rigid-ion Morse (force field) predicts that Mg4Zn3O7 (R-3m) (-1% biaxial strain in the (0001) plane) has a strain energy per atom of 2.181 meV/atom and a direction-averaged in-plane stress σip (positive for tension) of -3.817 GPa. HSE gives lanthanum scandium phosphide (LaScP2) (R-3m, rhombohedral) (at the lattice parameters of LaYP2) an average DOS within approximately ±0.2 eV of the Fermi level of 0.030 states/eV per atom.